DFT results

## Hf4Zr8Ag3Au (I4/mmm)
SevenNet-l3i5 (machine-learned potential) results
energy of formation: -0.15 eV/atom

## AgSnSiP3 (P1)
HSE results
volume: 21.9 Å³/atom

## hexagonal HfB2, palladium substitutional on hafnium (PdHf), 1 of 8 replaced
GGA-PBEsol results
density of states within about 0.4 eV of the Fermi level: 0.167 states/eV per atom

## Sc3SnN2 (P6_3/mmc), carbon substitutional on nitrogen (CN), 1 of 12 replaced
r²SCAN results
density of states within about 0.4 eV of the Fermi level: 0.254 states/eV per atom

## Sc2AsO (R-3m), Ga substituting for As, 1 in 7
r²SCAN results
density of states within about 0.4 eV of the Fermi level: 0.438 states/eV per atom

## lisiguangite (CuPtBiS3), chlorine substitutional on sulfur (ClS) (next to 1 Cu and 2 Pt), 1 of 24 replaced
r²SCAN+SOC results
remark: doubtful: it includes the strain energy of another functional's geometry
substitution energy: 0.64 eV

## W5Ag (Cmmm)
WC results
remark: doubtful: it includes the strain energy of another functional's geometry
energy of formation: 0.44 eV/atom

## RbTlI2 (R3m)
MACE-MPA-0 (machine-learned potential) results
bulk modulus: 12 GPa

## Sc3BC3 (P4/mmm)
SevenNet-l3i5 (machine-learned potential) results
volume: 12.4 Å³/atom

## LaCrAs2, (11-20)-oriented film, with a thickness of about 8 Å, orientation given in the ordered crystal's own axes
mBEEF results
work function: 3.75 eV

## SnZrO3 (R-3), neutral oxygen vacancy (VO), 40-atom supercell
optB86b-vdW results
theoretical widest gap near the Fermi level: 1.172 eV
theoretical gap between filled and empty levels: 0.889 eV

## AuSnAs (P3m1), aluminum substitutional on tin (AlSn), 1 of 9 replaced
r²SCAN results
density of states within about 0.4 eV of the Fermi level: 0.440 states/eV per atom

## LaRh6In5 (Cmmm)
HISS results
density of states within about 0.4 eV of the Fermi level: 0.254 states/eV per atom

## IrCo2 (C2/m)
PBEsol+SOC results
net moment: 1.02 μB/atom

## Li7Mn5O12 (P2/m), ruthenium substitutional on manganese (RuMn) (site 1 of 3), 1 of 10 replaced
GGA-PBEsol results
substitution energy: 2.24 eV

## NiGa2O4 (Imma), nitrogen substitutional on oxygen (NO) (next to 3 Ga and 1 Ni), 1 of 16 replaced
r²SCAN results
remark: not the ground state
lattice constant a: 5.820 Å
lattice constant b: 5.898 Å
lattice constant c: 8.179 Å
mean distance from the doped site to its 4 nearest neighbours: 1.932 Å
change in volume per atom: -0.323 %